Calculated properties

We ran MACE-MPA-0 (machine-learned potential) on arsenic at the silicon position (AsSi) in Ta2Si (ditantalum silicide) in Ibam (under -1% of biaxial strain in the (100) plane, 1 in 8) and found that its energy of substitution is 0.96 eV.

We ran DFT-PBE on Mg substituting for Al in GaAlN2 in R3m (1 in 7) (remark: doubtful: it includes the strain energy of another functional's geometry) and found that its energy of substitution is 2.97 eV.

We ran MACE-MPA-0 (machine-learned potential) on Zn substituting for Na in NaScO2 in R-3m (under +4.5% of biaxial strain in the (0001) plane, 1 in 7) and found that its energy of substitution is 2.63 eV.

When copper at the magnesium position (CuMg) in GeMg4Si in P4/mmm (1 in 16) is calculated with DFT-PBE, the energy of substitution is 0.96 eV.

When bismuth at the sulfur position (BiS) (site 2 of 2) in SSeTeZn3 in P3m1 (1 in 6) is calculated with DFT-r2SCAN, the energy of substitution is 3.15 eV.

When Sn substituting for Ga in GaSc2N3 in P-3m1 (1 in 4) is calculated with DFT (LDA) (remark: doubtful: it includes the strain energy of another functional's geometry), the energy of substitution is 1.28 eV.

When bromine at the selenium position (BrSe) (4-fold site) in Ba2Fe4S3Se3 in Amm2 (1 in 6) is calculated with DFT-PBE (remark: doubtful: it includes the strain energy of another functional's geometry), the energy of substitution is 0.78 eV.

We ran PBE+D4 on bromine at the selenium position (BrSe) (next to 3 Ga) in GaIn3Se2Te2 in P3m1 (1 in 8) (remark: doubtful: it includes the strain energy of another functional's geometry) and found that its energy of substitution is 0.22 eV.